Simulation summary

La6Ru2Sn (C2/m) was studied in r2SCAN, where its CIE L* equals 79, its CIELAB a* equals 1, its b* value equals 1 and its C* value in CIELAB color space equals 2. Within r2SCAN, La2TiIr4Ge3 (P-4m2) is found to have a modulus of elasticity in shear of 55.6 GPa, a Young's modulus of 149 GPa, a lateral contraction ratio ν of 0.34, a theoretical density of 11.6 g cm⁻³, a bulk modulus (K) of 159 GPa and a universal anisotropy index (5G_V/GR + KV/KR − 6) of 0.05. Ti5Mn4Ir (P4/mmm) was studied in r2SCAN, where its largest local spin moment inside an integration sphere equals 2.23 Bohr magnetons. GaSbO3 (Pcca) was studied in r2SCAN, where its mean Bader atomic volume of gallium equals 8.4 Å3, its mean Bader atomic volume of antimony equals 17.5 Å3 and its mean Bader atomic volume of oxygen equals 13.7 Å3. RbTl2MoCl8 (P2/m) was studied in r2SCAN+U+rVV10, where its me* equals 2.00 m₀. Within r2SCAN, Ce2S5 (P4_2/nmc) is found to have a volume per atom of 20.6 Å^3/atom. Ba2HfZrS6 (Fm-3m) was studied in r2SCAN+rVV10, where its electric field gradient (EFG) Vzz at barium nuclei equals 0.00 ×10²¹ V/m², its electric field gradient (EFG) Vzz at hafnium nuclei equals 0.00 ×10²¹ V/m², its electric field gradient (EFG) Vzz at zirconium nuclei equals 0.00 ×10²¹ V/m², its electric field gradient (EFG) Vzz at sulfur nuclei equals 0.80 ×10²¹ V/m², its S quadrupolar asymmetry parameter ηQ equals 0.00 and its modulus of the sulfur nuclear quadrupole coupling e²Qq/h equals 1.34 MHz. Within r2SCAN+rVV10, BaAg2SiSe2S2 (C2) is found to have a volume per atom of 24.2 Å^3/atom. Within r2SCAN shifted to the HSE06 gap, Ta2Ir2GaSb (I-42d) is found to have a theoretical blueshift of the absorption onset from the bandgap of 0.47 eV, a photon energy at which the direct absorption coefficient reaches 10 μm⁻¹ of 2.44 eV, an α_direct at λ = 589 nm of 2.0 per μm and a maximum theoretical PV efficiency for a 0.5-micrometer-thick absorber (direct absorption only) of 18.2 %. Within r2SCAN, Zr6CoGe2 (P-62m) is found to have a magnetic moment of 0.10 Bohr magnetons per atom. Within r2SCAN, HfZrPd2 (Pmc2_1) is found to have a density of states at the Fermi level with spin-orbit coupling of 0.71 per eV per atom. Within r2SCAN, C15 SrAl2 (remark: metallic, and in good metals electrons carry most of the heat) is found to have an electronic thermal conductivity from the Wiedemann–Franz law at 300 K of 42 W/m·K, a K/μ of 1.28, a longitudinal elastic wave velocity (vl) of 5.63 km s⁻¹, a shear sound velocity of 3.48 km s⁻¹, an average sound speed v_avg of 3.84 km s⁻¹, a θD of 399 K and a lower limit of lattice thermal conductivity of 0.85 W/m·K. La2Rh2Ir3B4 (Fmmm) was studied in r2SCAN, where its density of states at the Fermi level with spin-orbit coupling equals 0.35 per eV per atom and its cohesive energy including spin-orbit coupling equals 6.46 eV atom⁻¹. Within r2SCAN+rVV10, Rb3BrCl2 (Immm) is found to have a minimum rubidium–chlorine bond distance d_min of 3.26 Å and a minimum rubidium–bromine bond distance d_min of 3.33 Å. Within r2SCAN+rVV10, Tl2CaGeBr6 (R3) is found to have a convex hull distance ΔE_hull of 55 meV atom⁻¹, an E_coh per atom of 3.20 eV atom⁻¹, a theoretical density of 5.07 g cm⁻³ and a formation energy per atom including spin-orbit coupling of -1.174 eV atom⁻¹. YbHAt (P4/nmm) was studied in HSE06, where its theoretical bandgap equals 2.20 eV.